Simulation summary

| Compound | Space group | Case | Functional | Remark | Result | experiment |
|---|---|---|---|---|---|---|
| ordered MgW0.5Mo0.5N2 | P-6m2 | - | r2SCAN meta-GGA | doubtful | lattice constant c 10.54 Å | - |
| SiHF3 | P63 | at 8 GPa | HSE06+D3 | doubtful: two programs disagree under rVV10 | lattice constant c 4.284 Å | - |
| As2 Ge1 Mg1 | I-42d | (100)-plane biaxial strain: -1.2% | HSE06 hybrid DFT | - | lattice constant c 10.97 Å; mass density 4.214 g/cm3; mean NN distance 2.470 Å; distance from magnesium to the closest atom in its first coordination shell 2.604 Å; largest Mg–ligand distance in the first coordination shell 2.607 Å; lattice strain perpendicular to the (100) planes 1.181 % | - |
| O1-NiO2 | P-3m1 | -1.5% uniaxial strain along [0001] | HSE06+D3 | doubtful: two programs disagree under rVV10 | lattice constant c 4.520 Å | - |
| Ga2 O6 Sn1 Zn1 | R3 | uniaxial strain ∥ [11-20]: +3% | HSE06 hybrid DFT | - | lattice constant c 13.68 Å; mass density 6.570 g/cm3; mean NN distance 1.953 Å; distance from zinc to the closest atom in its first coordination shell 2.023 Å; largest Zn–ligand distance in the first coordination shell 2.328 Å; average lateral strain -0.890 % | - |
| Co1 Ni9 Pt2 | P4/mmm | uniaxial strain ∥ [100]: -0.8% | r2SCAN meta-GGA | - | lattice constant c 10.66 Å; mass density 11.80 g/cm3; mean NN distance 2.488 Å; distance from platinum to the closest atom in its first coordination shell 2.540 Å; largest Pt–ligand distance in the first coordination shell 2.582 Å; average lateral strain 0.302 % | - |
| As1 Fr1 K1 Na1 | P-3m1 | - | HSE06 hybrid DFT | doubtful: two programs disagree under PBEsol | lattice constant c 13.73 Å | - |
| InGa2N2Sb | P3m1 | - | r²SCAN+rVV10 | doubtful: two programs disagree under rev-vdW-DF2 | lattice constant c 11.73 Å | - |
| Ge1 Hf1 O4 | I4_1/a | (110)-plane biaxial strain: +1.2% | r2SCAN meta-GGA | - | lattice constant c 10.60 Å; mass density 8.383 g/cm3; mean NN distance 1.834 Å; distance from germanium to the closest atom in its first coordination shell 1.776 Å; largest Ge–ligand distance in the first coordination shell 1.784 Å; lattice strain perpendicular to the (110) planes -0.964 % | unstrained Ge1 Hf1 O4 (scheelite, I41/a): c = 10.5 Å (X-ray diffraction) |
| Al3 Cu2 | P-3m1 | (10-10)-plane biaxial strain: -0.8% | r2SCAN meta-GGA | - | lattice constant c 4.950 Å; mass density 4.808 g/cm3; mean NN distance 2.440 Å; distance from copper to the closest atom in its first coordination shell 2.427 Å; largest Cu–ligand distance in the first coordination shell 2.881 Å; lattice strain perpendicular to the (10-10) planes 0.591 % | unstrained Al3 Cu2 (τ3, P-3m1): a = 4.106, c = 5.094 Å |
| Ba2 Ge1 O4 | I4/mmm | - | r2SCAN meta-GGA | doubtful: two programs disagree under PBEsol | lattice constant c 13.05 Å | - |
| Cl6 Cu1 K1 Mn1 | P312 | - | r2SCAN meta-GGA | doubtful | lattice constant c 6.885 Å | - |